Calculated properties

Calculations on Sn3Se4 in No. 55 (temperature: 300) with Boltzmann equation in r2SCAN+rVV10 yield a mode-averaged phonon linewidth normalized by frequency at 300 K with the r2SCAN meta-GGA of 3.5 %. With Boltzmann equation in r2SCAN, we obtain for Mn4AgSe8 in No. 216 a mode-averaged phonon linewidth normalized by frequency at 300 K with the r2SCAN meta-GGA of 1.4 %. With Boltzmann equation in r2SCAN, we obtain for RbLiMoO4 (rubidium lithium molybdate) in No. 9 a mode-averaged phonon linewidth normalized by frequency at 300 K with the r2SCAN meta-GGA of 14.0 %. Calculations on CuGeAsSe in No. 31 (temperature: 300) with Boltzmann equation in r2SCAN yield a mode-averaged phonon linewidth normalized by frequency at 300 K with the r2SCAN meta-GGA of 1.4 % and a relative coherence contribution to the lattice thermal conductivity at 300 K (r2SCAN) of 0.95 %. With Boltzmann equation in r2SCAN, we obtain for HfAg2Tl2Te4 in No. 12 (temperature: 300) a mode-averaged phonon linewidth normalized by frequency at 300 K with the r2SCAN meta-GGA of 12.2 %. Calculations on ZnCa4O5 in No. 12 (temperature: 300) with Boltzmann equation in r2SCAN yield a mode-averaged phonon linewidth normalized by frequency at 300 K with the r2SCAN meta-GGA of 21.7 %. With Boltzmann equation in r2SCAN+rVV10, we obtain for Sn3Te4 in No. 166 a mode-averaged phonon linewidth normalized by frequency at 300 K with the r2SCAN meta-GGA of 1.9 %. Calculations on W2BaO6 in No. 63 (temperature: 300) with Boltzmann equation in r2SCAN yield a mode-averaged phonon linewidth normalized by frequency at 300 K with the r2SCAN meta-GGA of 1.1 % and an off-diagonal share of the lattice thermal conductivity at 300 K from r2SCAN Boltzmann transport of 2.73 %.